DFT results

SevenNet-0 (machine-learned potential) gives BeHgGeS$_{4}$ [I-4, No. 82] a lowest optical phonon frequency at Γ (imaginary shown as negative) of 53.09 cm⁻¹. r2SCAN meta-GGA predicts that GaAl$_{3}$Bi$_{4}$ [P-4m2, No. 115] has a lowest optical phonon frequency at Γ (imaginary shown as negative) of 38.39 cm⁻¹, a directionally averaged lattice thermal conductivity κ$_{L}$ at 300 K of 18.78 W/(m K), a lattice contribution to the thermal conductivity normal to the c axis at 300 K of 19.46 W/(m K), a κ$_{ph}$ ∥ c at 300 K of 17.44 W/(m K) and an isotopically pure lattice thermal conductivity κ$_{pure}$ at 300 K, averaged over x, y and z of 18.82 W/(m K). r2SCAN+D3(BJ) gives Te2Se [P63mc] (at 6 GPa) a lowest optical phonon frequency at Γ (imaginary shown as negative) of 33.40 cm⁻¹. DFT (PBEsol) gives Mg$_{3}$Au$_{2}$In [P4/mmm, No. 123] a lowest optical phonon frequency at Γ (imaginary shown as negative) of 52.71 cm⁻¹.